Relaxed structures from a DFT study of a Ge dangling bond (backed by three Si) near the interface of SiO2 on relaxed Si0.75Ge0.25(001)

They can include metastable forms and reference structures, such as a clean host or a free molecule. Learned potentials proposed many of the starting structures, and made any amorphous part.

A reaction's end (Ge24H5O73Si112, net moment 1 μB), relaxed in HSE06:
214
Lattice="10.9898 0 0 0 10.9898 0 0.0872 0.6446 30.3031" pbc="T T T"
H 2.699 8.315 0.026
O 10.61 5.219 0.16
O 10.982 0.327 0.304
O 5.201 9.049 0.408
O 3.36 10.824 0.413
Ge 6.388 1.134 0.506
Ge 1.704 7.301 0.57
Si 4.691 4.742 0.725
Si 0.954 1.534 0.843
Si 6.583 6.277 0.756
Si 9.907 10.193 0.814
Si 9.474 4.354 0.933
H 8.521 1.64 1.183
Si 5.767 8.242 1.726
Si 2.69 0.378 1.847
Si 5.581 2.924 1.936
Si 2.881 5.712 1.918
Si 8.327 0.356 2.039
Si 0.115 8.491 1.962
Si 10.825 2.963 2.212
Si 8.209 5.675 2.296
Si 6.949 9.749 3.219
Si 4.145 1.607 3.26
Si 1.453 4.334 3.275
Si 4.236 7.104 3.255
Si 9.689 7.159 3.35
Si 1.538 9.808 3.288
Si 6.952 4.134 3.474
Si 9.635 1.54 3.601
Ge 5.515 0.138 4.601
Si 2.812 2.972 4.662
Ge 5.526 5.633 4.688
Ge 0.063 5.699 4.681
Si 2.888 8.451 4.663
Si 8.336 8.503 4.699
Ge 0.13 0.12 4.764
Si 8.306 2.906 4.91
Ge 6.884 1.492 6.146
Ge 1.491 1.592 6.115
Si 4.143 4.294 6.106
Si 9.698 4.329 6.142
Ge 1.475 7.094 6.077
Ge 6.965 7.063 6.063
Si 4.186 9.794 6.083
Si 9.684 9.782 6.142
Si 5.556 8.44 7.44
Si 2.853 0.173 7.476
Si 0.069 2.95 7.479
Si 5.512 2.928 7.477
Si 2.807 5.673 7.468
Si 8.325 5.686 7.481
Si 0.061 8.427 7.489
Si 8.322 11.142 7.499
Si 4.17 1.566 8.845
Si 9.677 1.572 8.815
Si 1.45 4.293 8.823
Si 6.945 4.281 8.8
Si 4.175 7.072 8.79
Si 9.666 7.064 8.837
Si 1.464 9.791 8.82
Si 6.941 9.772 8.816
Si 2.82 2.949 10.187
Si 8.328 2.939 10.173
Ge 0.031 5.638 10.193
Ge 5.533 5.662 10.162
Si 2.832 8.427 10.183
Si 8.295 8.436 10.181
Ge 0.066 11.166 10.199
Ge 5.563 11.161 10.201
Ge 1.467 1.599 11.62
Ge 6.971 1.589 11.61
Si 4.161 4.295 11.573
Si 9.652 4.265 11.599
Ge 1.451 7.028 11.58
Ge 6.922 7.063 11.586
Si 4.182 9.778 11.578
Si 9.644 9.779 11.551
Si 5.561 3.004 12.946
Si 8.29 5.646 12.934
Si 10.982 8.392 12.883
Si 2.87 11.167 12.946
Si 0.05 2.966 13.002
Si 2.796 5.605 12.976
Si 5.509 8.419 12.974
Si 8.347 11.151 12.961
Si 1.386 9.773 14.133
Si 4.265 1.593 14.281
Si 9.666 1.589 14.32
Si 6.885 4.396 14.346
Si 4.084 7.045 14.302
Si 9.662 6.981 14.273
Si 6.981 9.739 14.272
Si 1.446 4.271 14.417
Si 8.292 3.007 15.616
Si 2.643 8.41 15.56
Si 8.343 8.371 15.631
Ge 0.085 11.134 15.616
Ge 5.69 11.172 15.639
Si 2.828 2.819 15.716
Ge 0.064 5.722 15.798
Ge 5.472 5.801 15.769
Ge 3.758 10.144 16.681
Si 2.021 0.816 16.815
Si 10.12 9.34 16.833
Si 7.111 1.58 16.997
Si 4.193 4.226 17.046
Si 0.873 7.696 16.967
Si 6.892 7.238 17.117
Ge 9.756 4.122 17.159
H 10.763 3.056 17.61
O 8.335 0.968 17.931
O 7.54 6.103 18.074
H 3.95 9.749 18.135
Si 5.451 2.623 18.239
O 3.262 5.058 18.155
O 6.308 8.367 18.167
O 9.72 9.772 18.378
O 1.843 0.673 18.477
O 4.334 1.489 18.648
O 1.085 7.581 18.619
Si 8.722 5.392 18.907
Si 8.82 10.922 19.068
O 0.856 5.092 19.281
Si 2.898 1.5 19.388
O 2.236 2.95 19.36
Si 2.353 4.524 19.384
O 9.739 6.552 19.432
O 6.036 3.158 19.648
Si 6.444 9.034 19.637
Si 0.346 6.58 19.655
O 7.466 10.274 19.666
O 9.688 0.676 20.227
O 8.043 4.715 20.22
O 4.992 9.562 20.152
Si 6.59 4.208 20.718
O 6.967 7.966 20.749
O 2.955 4.913 20.818
O 5.516 5.405 20.85
O 3.144 1.061 20.91
O 3.765 7.377 20.879
O 0.716 6.863 21.194
Si 4.082 5.884 21.399
Si 4.179 8.856 21.37
Si 10.265 11.307 21.701
O 2.869 9.664 21.827
O 0.862 0.508 21.915
O 9.984 9.739 21.922
O 6.743 3.432 22.114
Si 2.438 11.21 22.086
Si 6.721 8.023 22.353
O 5.251 8.68 22.593
O 9.476 1.16 22.823
Si 0.388 6.611 22.751
O 6.848 6.54 22.95
O 3.991 5.831 23.004
O 10.077 7.472 23.112
O 7.812 8.931 23.096
O 10.88 5.126 23.162
Si 9.416 8.917 23.175
O 2.965 0.613 23.558
Si 6.33 3.081 23.627
O 1.702 6.965 23.633
O 4.987 2.211 23.715
Si 9.041 1.827 24.226
O 7.479 2.157 24.242
Si 3.058 6.312 24.236
O 9.891 3.158 24.442
O 6.176 4.471 24.445
Si 7.014 5.856 24.405
Si 10.005 4.749 24.478
Si 3.92 1.395 24.603
O 8.564 5.471 24.573
O 9.817 9.489 24.595
O 3.855 7.398 25.125
O 2.754 5.033 25.153
O 3.031 2.459 25.415
O 9.27 0.868 25.494
O 6.446 6.915 25.498
O 4.624 11.423 25.713
O 10.798 5.17 25.812
Si 9.983 10.466 25.827
O 0.58 10.685 26.014
Si 3.142 3.865 26.181
Si 5.083 7.508 26.18
O 5.192 9.053 26.644
O 4.582 4.076 26.879
Si 4.424 10.435 26.992
O 9.347 9.81 27.163
O 2.843 10.207 27.207
O 2.142 3.859 27.419
Si 10.562 5.096 27.4
Si 1.385 10.839 27.401
O 4.799 6.618 27.496
O 1.374 1.397 27.797
O 9.077 5.62 27.767
O 10.71 3.573 27.974
Si 5.111 5.108 28.004
O 6.679 4.781 28.107
O 0.66 6.108 28.066
Si 1.176 2.914 28.271
O 4.951 11.035 28.426
O 0.6 9.98 28.52
H 7.015 1.585 28.591
Si 10.036 9.502 28.591
Si 7.927 5.43 28.878
O 10.081 7.954 28.989
O 7.336 2.159 29.292
Si 0.292 6.937 29.411
O 4.429 4.959 29.465
O 7.378 6.825 29.548
O 1.562 2.998 29.83
O 9.253 10.293 29.755
O 8.502 4.496 30.082
Si 4.896 11.123 30.067
